Calculated properties

Q: What does rev-vdW-DF2 give for RhH(CO)4 adsorbed on H-precovered Rh(111) with 9.9 H atoms per nm² (slab cell with a surface area of 1.01 nm²) (remark: an adsorbed state may be short-lived; it may split as it lands)?
A: The shortest adsorbate-surface Rh-Rh bond length is 2.62 Å, the d(C_ads–Rh_surf), shortest is 1.95 Å, the d(H_ads–Rh_surf), shortest is 1.69 Å, the longest Rh-C bond length in the adsorbate is 2.22 Å, the longest C-O bond length in the adsorbate is 1.18 Å and the d_Rh–H of the adsorbed species is 1.90 Å.